Computed values

At the RPA@r²SCAN level, cubic intermetallic TiV₄Mo (space group F4̄3m) shows a formation energy of 0.01 eV per atom.
At the r2SCAN level, tetragonal lithium nickel oxide Li₃NiO₂ (space group P4₂/mnm) shows a theoretical density of 2.890 g cm⁻³, a mean NN distance of 1.891 Å, a unit-cell edge length a of 4.932 Å, a c of 5.268 Å and an avg. 1NN shell distance (Li site) of 2.097 Å.
At the MACE-MPA-0 (machine-learned potential) level, tetragonal barium strontium ruthenium oxide Ba₂SrRuO₆ (space group I4/m) (remark: without LO-TO splitting) shows an ω_max(Γ) of 689 1/cm.
At the HSE06 level, hexagonal SiSe₂ (space group P6₃22) shows a computed band gap of 1.05 eV. Experimentally, SiSe2 (phase not stated) has a band gap of 2.4 eV.
At the r2SCAN level, rhombohedral intermetallic BaAgAl₂ (space group R3̄m) (fixed BaAgZn₂ cell) shows a mean NN distance of 2.872 Å and an avg. NN distance at the Al site (6 neighbors) of 2.764 Å.
At the PET-OMat-S+D3(BJ) (machine-learned potential) level, tetragonal Pr₂Zr₂O₅S₂ (space group I4/mmm) (under 5 GPa) shows a V/N of 16.9 Å³/atom.
At the r2SCAN level, orthorhombic magnesium mercury selenide MgHg₃Se₄ (space group Pmm2) shows a theoretical density of 6.801 g cm⁻³ and a mean NN distance of 2.627 Å.
At the OFR2 level, tetragonal YRh₂GeP (space group I4mm) (remark: doubtful: it includes the strain energy of another functional's geometry) shows a formation energy of -1.02 eV per atom.
According to GW (G0W0 from PBEsol), trigonal scandium indium aluminum nitride ScInAl₂N₄ (space group P3m1) (under uniaxial strain of -1% in the [0001] direction) has a computed band gap of 2.87 eV.
At the LDA level, B2 TiAu (space group Pm-3m) (at 2.5 GPa) (remark: doubtful) shows a net spin moment of 0.00 μB/atom.
At the mBEEF level, tetragonal ZrNbSi₂Bi₂ (space group P4mm) (under uniaxial strain of +1.2% in the [001] direction) shows a V/N of 20.1 Å³/atom.
At the TASK level, CuRhSnSe4 (space group Imma) shows a computed band gap of 0.66 eV.
At the PET-MAD-S 1.6 (machine-learned potential) level, monoclinic hafnium tantalum arsenide Hf₂Ta₃As₄ (space group Cm) shows a V/N of 19.7 Å³/atom.
According to SevenNet-0 (machine-learned potential), tetragonal intermetallic Sc₅Co₄Cu (space group P4/mmm) has a formation energy of -0.38 eV per atom.
At the SevenNet-l3i5 (machine-learned potential) level, orthorhombic intermetallic Ru₂Ni₃Ag₃ (space group Pmm2) shows a V/N of 14.4 Å³/atom.
At the WC level, cubic cesium thallium ruthenium fluoride CsTlRuF₆ (space group F4̄3m) (remark: doubtful: it includes the strain energy of another functional's geometry) shows a formation energy of -2.05 eV per atom.